{"compound": "Ba3HfSn2O9", "space_group": "Pmmm", "system": "on the lattice of Ba3HfTi2O9", "method": "DFT (PBE)", "theoretical min. direct gap [eV]": 2.203}
{"compound": "purple plague (gold dialuminide)", "space_group": "Fm3̄m, no. 225", "method": "r2SCAN+D3(BJ)", "D(E) averaged from about 0.2 eV below to about 0.2 eV above EF [states/eV per atom]": 0.294, "avg. Fermi velocity vF [10⁵ m/s]": 11.29}